Computed values

Calculations on rhombohedral GaBP2 (R3m, #160) (+3% uniaxial strain along [1-100]) with PBEsol on HSE06 bands + SOC (remark: doubtful) yield a mean hole mobility transverse to the applied stress at 300 K of 837.2 cm²/(V s).